First-principles data

Calculations on Bi on Si's site in beta-Si3N4 in P63/m (in its lowest form at each charge) with HSE06 (remark: not checked against measurements) yield a relaxation volume (charge -1, Fermi level at the valence band top) of 10.7 Å³, a relaxation volume (charge -1, Fermi level at the conduction band bottom) of 8.5 Å³, a slope of the formation energy with tensile biaxial strain in the (001) plane (charge -1, Fermi level at the valence band top) of -384 meV/%, a slope of the formation energy with tensile strain under uniaxial stress along [100] (charge -1, Fermi level at the valence band top, minimum over orientations) of -281 meV/% and a slope of the formation energy with tensile strain under uniaxial stress along [100] (charge -1, Fermi level at the valence band top, maximum over orientations) of 39 meV/%.
Calculations on GeH(SiH3)2-H + HF (Ge-H cleavage in water, SiGe cluster model) (direct mechanism with no adduct intermediate, 3 additional explicit waters, etchant concentration 1 mol/L) with ωB97M-V/C-PCM//B3LYP-D4 (remark: this method missed its lab check; the change with temperature is unreliable; ωB97M-V's barriers for Ge and SiGe are far above those from measured etch rates) yield a log10 of the Eyring rate per bond in s⁻¹ (80 °C, 1 mol/L of etchant) of -11.5.
Calculations on w-ZnO with 12.5% Al and 6.25% compensating vacancies on the cation sublattice (σ = 0, monodomain, single SQS configuration, Zn39Al6O48) with LDA (remark: not checked against measurements) yield a piezoelectric constant e33 of 1.34 C/m², a piezoelectric constant e31 of -0.67 C/m², a piezoelectric constant e15 of -0.48 C/m² and a piezoelectric constant e31,f of a clamped film of -1.35 C/m².
With RPBE, we obtain for a 4-atom Pt cluster on Ti(0001) (lowest form found, unreacted with the surface) (remark: the same calculation in r2SCAN+rVV10 missed its lab check; a larger cell may hold a lower, longer shape; the slab's magnetism may be an artefact) a binding energy per atom against isolated adatoms (positive if bound) of -0.10 eV, an energy to detach one atom as an isolated adatom of -0.24 eV, an energy per atom relative to the bulk metal of -1.64 eV, a binding energy per atom against free atoms (positive if bound) of 6.47 eV and an energy to split into adsorbed clusters of 2 and 2 atoms of -0.18 eV.